We ran DFT-HSE06 on orthorhombic Hg$_3$Cd$_3$Se$_2$Te$_4$ in C222 (remark: doubtful: it includes the strain energy of another functional's geometry) and found that its mixing enthalpy with respect to I$\bar{4}$m2 Hg$_3$SeTe$_2$ and I$\bar{4}$m2 Cd$_3$SeTe$_2$ is 4.470 meV per atom.